DFT results

KTe6 (space group C2/c, #15) / r2SCAN+rVV10 / average atomic basin volume of potassium from Bader analysis 21.7 Å^3 / average atomic basin volume of tellurium from Bader analysis 36.8 Å^3
CsTlRuF6 (space group Imm2) / r2SCAN / average atomic basin volume of cesium from Bader analysis 37.4 Å^3 / average atomic basin volume of thallium from Bader analysis 32.0 Å^3 / average atomic basin volume of ruthenium from Bader analysis 10.6 Å^3 / average atomic basin volume of fluorine from Bader analysis 16.3 Å^3
Y2PdPtAl4 (space group Amm2, #38) / r2SCAN / average atomic basin volume of yttrium from Bader analysis 15.9 Å^3 / average atomic basin volume of palladium from Bader analysis 31.6 Å^3 / average atomic basin volume of platinum from Bader analysis 36.1 Å^3 / average atomic basin volume of aluminum from Bader analysis 13.2 Å^3
K2CuGa3Se6 (space group C2/c, #15) / r2SCAN+rVV10 / average atomic basin volume of potassium from Bader analysis 21.9 Å^3 / average atomic basin volume of copper from Bader analysis 15.2 Å^3 / average atomic basin volume of gallium from Bader analysis 14.3 Å^3 / average atomic basin volume of selenium from Bader analysis 34.6 Å^3
Zr3FeAl3Ge2 (space group P-62m, #189) / r2SCAN / average atomic basin volume of zirconium from Bader analysis 15.3 Å^3 / average atomic basin volume of iron from Bader analysis 24.9 Å^3 / average atomic basin volume of aluminum from Bader analysis 10.0 Å^3 / average atomic basin volume of germanium from Bader analysis 26.2 Å^3
Ag4Au2Ga (space group P-1) / r2SCAN / average atomic basin volume of silver from Bader analysis 16.6 Å^3 / average atomic basin volume of gold from Bader analysis 19.4 Å^3 / average atomic basin volume of gallium from Bader analysis 15.0 Å^3
NaCoZnH6 (space group P312, #149) / r2SCAN / average atomic basin volume of sodium from Bader analysis 9.6 Å^3 / average atomic basin volume of cobalt from Bader analysis 11.0 Å^3 / average atomic basin volume of zinc from Bader analysis 12.3 Å^3 / average atomic basin volume of hydrogen from Bader analysis 8.1 Å^3
LiAcAsH (space group P4/nmm, #129) / r2SCAN / average atomic basin volume of lithium from Bader analysis 3.6 Å^3 / average atomic basin volume of actinium from Bader analysis 25.2 Å^3 / average atomic basin volume of arsenic from Bader analysis 38.9 Å^3 / average atomic basin volume of hydrogen from Bader analysis 9.8 Å^3
filled skutterudite NdFe4P12 / r2SCAN / average atomic basin volume of neodymium from Bader analysis 16.6 Å^3 / average atomic basin volume of iron from Bader analysis 10.1 Å^3 / average atomic basin volume of phosphorus from Bader analysis 14.9 Å^3
Cs2Na2B10O17 (space group C2/c, #15) / r2SCAN / average atomic basin volume of cesium from Bader analysis 37.0 Å^3 / average atomic basin volume of sodium from Bader analysis 8.6 Å^3 / average atomic basin volume of boron from Bader analysis 1.4 Å^3 / average atomic basin volume of oxygen from Bader analysis 15.7 Å^3
La10Ge4N3 (space group I4/mmm) / r2SCAN / average atomic basin volume of lanthanum from Bader analysis 24.3 Å^3 / average atomic basin volume of germanium from Bader analysis 40.2 Å^3 / average atomic basin volume of nitrogen from Bader analysis 14.1 Å^3
C18H20Cl6N2Si2 (space group P-1, #2) / r2SCAN+rVV10 / average atomic basin volume of nitrogen from Bader analysis 12.2 Å^3 / average atomic basin volume of hydrogen from Bader analysis 7.1 Å^3 / average atomic basin volume of silicon from Bader analysis 4.0 Å^3 / average atomic basin volume of carbon from Bader analysis 10.4 Å^3 / average atomic basin volume of chlorine from Bader analysis 32.7 Å^3